Computed values

r²SCAN predicts that Ta (tantalum metal) (Im-3m, No. 229) (in shear on (112) along [11-1], other stresses relaxed) has a distance between the Ta-Ta neighbours that the load stretches most (at 45.5% shear strain) of 3.750 Å.